{"compound": "4H-SiC", "system": "O–Ge defect pair (O_C–Ge_Si), 4H polytype, charge +1, spin 1/2, on the hexagonal site of C and the quasi-cubic site of Si, about Cs symmetry, nucleus: Si with 4 C at 1.87 to 1.89 Å, 3.09 Å from the atom with the most spin, mean of 2 alike", "method": "r2SCAN on HSE06 geometries", "remark": "the isotropic part lacks core polarization", "isotropic ²⁹Si hyperfine coupling a [MHz]": -19.4, "axial ²⁹Si hyperfine coupling b (A∥ = a + 2b) [MHz]": -0.98}
{"compound": "Si", "system": "Na–Au defect pair (Na_i–Au_Si), charge -1, spin 1/2, about C1 symmetry, nucleus: Si with 3 Si at 2.34 to 2.42 Å, 1 Au at 2.50 Å and 1 Na at 2.77 Å, with the most spin", "method": "DD-PBE0 on HSE06 geometries", "remark": "the isotropic part lacks core polarization", "isotropic ²⁹Si hyperfine coupling a [MHz]": -177, "axial ²⁹Si hyperfine coupling b (A∥ = a + 2b) [MHz]": -29.1}
{"compound": "zinc-blende SiGe", "system": "Hg atom occupying a Si lattice site, an ordered alloy, charge +1, spin 3/2, about Td symmetry, nucleus: Si with 4 Ge at 2.38 to 2.40 Å, 3.96 Å from the atom with the most spin, mean of 12 alike", "method": "DD-PBE0 on HSE06 geometries", "remark": "the ground state is unsure; probably depends on the cell's size; sensitive to the k-mesh; the isotropic part lacks core polarization", "isotropic ²⁹Si hyperfine coupling a [MHz]": 0.13, "axial ²⁹Si hyperfine coupling b (A∥ = a + 2b) [MHz]": -1.14}
{"compound": "beta-Si3N4", "system": "Ti–Si defect pair (Ti_Si–Si_N), charge 0, spin 1/2, on the N site with 3 Si at a mean 1.73 Å, about Cs symmetry, nucleus: Si with 4 N at 1.72 to 1.73 Å, 3.53 Å from the atom with the most spin, mean of 2 alike", "method": "PBEsol on HSE06 geometries", "remark": "the isotropic part lacks core polarization", "isotropic ²⁹Si hyperfine coupling a [MHz]": -19.9, "axial ²⁹Si hyperfine coupling b (A∥ = a + 2b) [MHz]": -0.72}
{"compound": "sinoite (Si2N2O)", "system": "Cr atom occupying a Si lattice site, charge -2, spin 2, about C1 symmetry, nucleus: Si with 1 O at 1.63 Å and 3 N at 1.64 to 1.74 Å, 3.04 Å from the atom with the most spin", "method": "hybrid DFT (HSE06)", "remark": "the isotropic part lacks core polarization", "isotropic ²⁹Si hyperfine coupling a [MHz]": -8.28, "axial ²⁹Si hyperfine coupling b (A∥ = a + 2b) [MHz]": -0.61}
{"compound": "α-Al2O3", "space_group": "R-3c, No. 167", "system": "Si–Cl defect pair (Si_Al–Cl_O), charge -1, spin 1/2, about C1 symmetry, nucleus: Si with 3 O at 1.84 to 2.03 Å, part of the defect and with the most spin", "method": "hybrid DFT (HSE06)", "remark": "the isotropic part lacks core polarization", "isotropic ²⁹Si hyperfine coupling a [MHz]": -827, "axial ²⁹Si hyperfine coupling b (A∥ = a + 2b) [MHz]": -78.9}